Calculated properties

Lu2 Nb1 O16 Si4 Ta1 (P-4m2) by DFT (PBE) → volume 10.9 Å3/atom
(11-20)-oriented As1 Ga1 In1 P1 surface (P3m1), t_film = 4.1 Å by HSEsol → calculated lowest direct band-gap energy E_dir 2.527 eV
Pb4TeSSe2 (P4mm), (110) surface, 12.3 Å film by DFT (r2SCAN) → ionization energy 4.47 eV
SrPbNb2O6 (Fm-3m), Sb substituting for Pb, 1 in 4 by DFT (r2SCAN) (remark: doubtful: the cell's symmetry or starting geometry may have kept it from a lower structure) → density of states N(E) averaged over approximately EF ± 0.4 eV 0.362 states/eV per atom